When Sr2Pd3Au3Ga2 in C2/m is calculated with MACE-MPA-0 (machine-learned potential) (remark: doubtful: the cell and its end members may not have kept one structure), the energy of mixing from SrAu3Ga and SrPd3Ga in the P4/nmm structure is -11.04 meV/atom.